{"formula": "SrO4", "sg": "C2/c", "xc": "r2SCAN", "average distance from the Sr site to its 14 nearest neighbors [angstrom]": 2.796}